Simulation summary

## Ba4InGa [P4/mmm]
r²SCAN+rVV10 results
density: 4.52 g/cm³

## TiSnO4 [I-4m2], recoil-free γ-ray resonance absorption by tin-119
DFT (r2SCAN) results
isomer shift against CaSnO3 or SnO2 (Sn): 0.05 mm/s
quadrupole splitting (Sn): -0.47 mm/s
field gradient Vzz (Sn): 5.69 ×10²¹ V/m²
field gradient's asymmetry (Sn): 0.00

## Sr2Eu2Sb2O [I4/mmm]
hybrid DFT (HSE06) results
theoretical least direct gap: 0.73 eV

## CoSn2 [I4/mcm]
DFT (r2SCAN) results
colour CIELAB (L*): 77
colour CIELAB (a*): 2
colour CIELAB (b*): -1
colour CIELAB (C*): 3

## ZrNbNi2Ge4 [P4mm]
DFT (r2SCAN) results
unscreened plasma energy of free electrons: 2.81 eV
least unscreened plasma energy over polarisations: 2.30 eV
lowest plasmon: 18.39 eV
sunlight absorbed by an opaque piece: 44 %
daylight through a 10 nm film: 20 %
width of hyperbolic range: 0.00 eV

## Ir3Ga5 [P-4n2]
DFT (r2SCAN) results
resistivity times mean free path along worst axis: 155 ×10⁻¹⁶ Ω m²

## CsBaCrCl6 [P312]
r²SCAN+U+rVV10 results
electrons per atom (filled shells, Cs 5p): 6.0
band centre from the valence band top (filled shells, Cs 5p): -6.06 eV
electrons per atom (filled shells, Ba 5p): 6.0
band centre from the valence band top (filled shells, Ba 5p): -10.57 eV
electrons per atom (filled shells, Cr 3d): 4.4
band centre from the valence band top (filled shells, Cr 3d): -1.73 eV

## Ho3ScO6 [R-3]
DFT (r2SCAN) results
electron effective mass: 0.56 electron masses